Computed values

Crystal  System  Method  Result
vacancy-compensated Y-doped Pca2₁ Hf0.5Zr0.5O2, Y on 6.25% of cation sites and vacancies on 1.56% of O sites  film orientation (001), biaxial strain -2%, one Hf15Zr15Y2O63 SQS, switching path: uniform, via tetragonal  r²SCAN+rVV10  transition-state volume per cation 32.92 Å³; calculated electronic band gap (at the transition state) 4.15 eV
polar orthorhombic HfO2 (space group 29) with a cation-site Ce fraction of 12.5%  no applied stress, one quasirandom Hf28Ce4O64 supercell, single-domain homogeneous reversal by way of the T phase (P4_2/nmc)  r²SCAN+rVV10  transition-state volume per cation 34.05 Å³; calculated electronic band gap (at the transition state) 2.52 eV
wurtzite ZnO with 25% Be on the cation sublattice  (0001) film, +1% epitaxial strain, one Zn36Be12O48 SQS supercell  r²SCAN+rVV10  average volume per cation 20.77 Å³; c-to-a ratio 1.580; ū (cell-averaged internal parameter) 0.3845; mean in-plane stress (tensile positive) 2.6 GPa
vacancy-compensated Ca-doped Pca2₁ HfO2, Ca on 3.12% of cation sites and vacancies on 1.56% of O sites  (111) film, -2% epitaxial strain, one Hf31CaO63 SQS supercell  r²SCAN+rVV10  average volume per cation 32.53 Å³; average polar distortion amplitude per anion, measured from the fluorite positions 0.287 Å; mean in-plane stress (tensile positive) -8.4 GPa
vacancy-compensated Sc-doped Pca2₁ ZrO2, Sc on 6.25% of cation sites and vacancies on 1.56% of O sites  (001) film, in-plane biaxial strain -3%, a single quasi-random Zr30Sc2O63 configuration, best (lowest) unconstrained path found for reversing P in 32 f.u.  r²SCAN+rVV10  transition-state volume per cation 32.67 Å³; calculated electronic band gap (at the transition state) 3.85 eV
vacancy-compensated Lu-doped Pca2₁ HfO2, Lu on 6.25% of cation sites and vacancies on 1.56% of O sites  0 GPa, Hf30Lu2O63 quasirandom supercell, single configuration  r²SCAN+rVV10  average volume per cation 33.37 Å³; average polar distortion amplitude per anion, measured from the fluorite positions 0.273 Å
rock salt Al0.75Sc0.25N with Gd on 4.17% of the cation sites  stress-free, one quasi-random Al34Sc12Gd2N48 cell  r²SCAN+rVV10  average volume per cation 18.83 Å³
wurtzite AlN with 16.7% Lu on the cation sublattice  (0001) film, 0% epitaxial strain, one Al40Lu8N48 SQS supercell  r²SCAN+rVV10  average volume per cation 22.48 Å³; c-to-a ratio 1.574; ū (cell-averaged internal parameter) 0.3865; mean in-plane stress (tensile positive) 0.0 GPa